Computed values

Formula, Symmetry, Case, Method, Remark, Result, measured
trigonal MgCd2Te3 (magnesium cadmium telluride), No. 156, -, HSE06@PBE, -, calculated smallest direct gap 1.859 eV, -
trigonal PtTiNb2S8 (platinum titanium niobium sulfide), No. 156, -, r²SCAN+D3(BJ), -, lattice constant a 3.424 Å; lattice constant c 22.75 Å; density 4.928 g/cm³; mean distance to the nearest neighbour 2.437 Å; shortest distance from S to its first shell of neighbours 2.363 Å; longest distance from S to its first shell of neighbours 2.483 Å, -
monoclinic MgCdGe2As4, No. 5, ordered variant in C2, r²SCAN+D3(BJ), doubtful: it includes the strain energy of another functional's geometry, formation energy -0.24 eV/atom, -
tetragonal intermetallic TiRh, No. 123, +3% [001] uniaxial strain, hybrid DFT (HSE06), -, calculated band gap 0.00 eV, "unstrained TiRh (phase not stated): band gap = 0 eV (a metal, no gap)"
BaLi2GeS4, P-421m, -, PET-OMat-S (machine-learned potential), -, formation energy -0.91 eV/atom, -
orthorhombic PbTiSe3 (lead titanium selenide), No. 38, -, hybrid DFT (HSE06), -, calculated smallest direct gap 1.329 eV, -
orthorhombic intermetallic MoIr2Co, No. 63, "biaxial ε_∥ = +1.5%, (001) plane", DFT-LDA, -, calculated band gap 0.00 eV, -
YIn5AlN7, R3m, +1% biaxial strain in the (0001) plane, GW (G0W0@PBEsol), -, calculated smallest direct gap 1.107 eV, -